(001) Rb<sub>5</sub>H<sub>4</sub>Cl surface (I4/mmm, No. 139), 9.3 Å thick by HSE06@PBE → electron affinity 0.80 eV
Zr<sub>4</sub>H<sub>7</sub>O (P-43m, No. 215), scandium on the zirconium site (Sc<sub>Zr</sub>), 1-in-8 replacement by PBE (remark: doubtful) → density of states within about 0.4 eV of the Fermi level 0.219 states/eV per atom